Computed values

(103)-oriented monoclinic LiZn₃InS₅ surface (C2, no. 5) by r2SCAN+rVV10 -> surface formation energy 0.72 J/m^2
YCu4Au (F-43m), (311) surface by DFT-r2SCAN -> surface formation energy 1.54 J/m^2
BaGe2O5 (Cmce), (001) surface by DFT-r2SCAN -> surface formation energy 0.36 J/m^2
(0001)-oriented hexagonal Nb₂PSe₂ surface (P6₃/mmc, no. 194) by DFT-r2SCAN -> surface formation energy 0.06 J/m^2
(101)-oriented monoclinic BiAlSiO₅ surface (P2₁/c, no. 14) by DFT-r2SCAN -> surface formation energy 0.90 J/m^2
Hf6Pt8N3 (P-3), (0001) surface by DFT-r2SCAN -> surface formation energy 0.91 J/m^2
Hf3GeSi5 (Cmcm), (001) surface by DFT-PBEsol -> surface formation energy 1.62 J/m^2
(101̄1)-oriented rhombohedral PaMnRu₂ surface (R3̄m, no. 166) by DFT-r2SCAN (remark: perhaps lowered by a distortion) -> surface formation energy 1.59 J/m^2
(210)-oriented orthorhombic ThTaN₃ surface (Pmn2₁, no. 31) by DFT-PBEsol -> surface formation energy 1.84 J/m^2
MgZnSnIrSbO8 (P212121), (010) surface by DFT-r2SCAN -> surface formation energy 1.24 J/m^2
(104)-oriented tetragonal Ta₃Re₄Al surface (I4/mmm, no. 139) by DFT-r2SCAN -> surface formation energy 3.39 J/m^2
(101̄0)-oriented hexagonal Lu₃CuSiSe₇ surface (P6₃, no. 173) by DFT-r2SCAN -> surface formation energy 0.54 J/m^2